Calculated properties

## Mn2In2N3Cl3 (P-6m2, no. 187)
PET-OMat-S (machine-learned potential) results
remark: without LO-TO splitting
highest-frequency Γ mode without LO–TO splitting: 510 1/cm

## LiNaSiH6 (F-43m, no. 216), +1% strain applied along the [111] axis
PBE results
remark: without LO-TO splitting
highest-frequency Γ mode without LO–TO splitting: 1892 1/cm

## half-Heusler BiCuMg, biaxially strained by +1.5% in the (110) plane
PBEsol results
remark: without LO-TO splitting
highest-frequency Γ mode without LO–TO splitting: 195 1/cm

## Co2W (P-3m1, no. 164), lattice parameters set to WMo2 values
PET-OMat-S (machine-learned potential) results
remark: without LO-TO splitting
highest-frequency Γ mode without LO–TO splitting: 129 1/cm

## Hg3PtSe3Te (P4/mmm, no. 123)
PET-MAD-S 1.6 (machine-learned potential) results
remark: without LO-TO splitting
highest-frequency Γ mode without LO–TO splitting: 171 1/cm

## Ta2Li2P3Cl3 (Amm2, no. 38)
MACE-MPA-0 (machine-learned potential) results
remark: doubtful: it relaxed to a cell whose proportions differ from the given one's by over 8%; without LO-TO splitting
highest-frequency Γ mode without LO–TO splitting: 376 1/cm

## MoCrO6 (P4212, no. 90)
MACE-MPA-0 (machine-learned potential) results
remark: without LO-TO splitting
highest-frequency Γ mode without LO–TO splitting: 1059 1/cm

## AlGaSc2Se6 (Cm, no. 8)
SevenNet-l3i5+D3(BJ) (machine-learned potential) results
remark: without LO-TO splitting
highest-frequency Γ mode without LO–TO splitting: 318 1/cm

## Ga2Au (Fm-3m, no. 225)
PBEsol results
remark: without LO-TO splitting
highest-frequency Γ mode without LO–TO splitting: 148 1/cm

## GaHO2, sheet
PBEsol+D4 results
remark: without LO-TO splitting
highest-frequency Γ mode without LO–TO splitting: 1452 1/cm

## FeMn2Sb (F-43m, no. 216)
PBEsol results
remark: doubtful; without LO-TO splitting
highest-frequency Γ mode without LO–TO splitting: 252 1/cm

## hcp Hf (P63/mmc)
CHGNet 0.3.0 (machine-learned potential) results
remark: without LO-TO splitting
highest-frequency Γ mode without LO–TO splitting: 93 1/cm